Calculated properties

With HSE, we obtain for an O vacancy near the interface of Al2O3 on As-terminated In0.5Ga0.5As(001) (5.2 Å into the amorphous Al2O3 from interface 1, the upper As-terminated (001) face of In0.5Ga0.5As against Al2O3) (remark: one site in one model; one charge is only metastable; the glass itself may hold the carrier; a lower structure may be missing; this method missed its lab check) a trap energy E_T − E_V for the +2/+1 transition, with respect to the In0.5Ga0.5As valence band of 1.03 eV and a trap energy E_T − E_V for the +2/0 transition, with respect to the In0.5Ga0.5As valence band of 0.92 eV.